First-principles data

## α-GaN, gallium–nitrogen divacancy, charge +2, spin 1, about Cs symmetry, nucleus: Ga with 4 N at 1.87 to 1.97 Å, 4.67 Å from the atom with the most spin
r2SCAN on HSE06 geometries results
remark: the isotropic part lacks core polarization; in a test radical the isotropic part was over 25% off the all-electron value
isotropic ⁶⁹Ga hyperfine coupling a: -18.2 MHz
axial ⁶⁹Ga hyperfine coupling b (A∥ = a + 2b): 1.14 MHz

## β-Ga2O3 (space group C2/m), Co on Ga's site, charge +1, spin 1/2, on the Ga site with 6 O at a mean 2.00 Å, about Cs symmetry, nucleus: Ga with 4 O at 1.83 to 1.91 Å, 3.4 Å from the atom with the most spin, mean of 2 alike
DD-PBE0 on HSE06 geometries results
remark: the isotropic part lacks core polarization
isotropic ⁶⁹Ga hyperfine coupling a: 7.73 MHz
axial ⁶⁹Ga hyperfine coupling b (A∥ = a + 2b): 0.62 MHz

## InGaZnO4 (space group P2/m), Co on Ga's site, Ga and Zn ordered in rows, charge +1, spin 3/2, about Cs symmetry, nucleus: Ga with 5 O at 1.86 to 2.14 Å, 3.32 Å from the atom with the most spin, mean of 2 alike
PBEsol on HSE06 geometries results
remark: the ground state is unsure; the isotropic part lacks core polarization
isotropic ⁶⁹Ga hyperfine coupling a: 8.88 MHz
axial ⁶⁹Ga hyperfine coupling b (A∥ = a + 2b): 1.45 MHz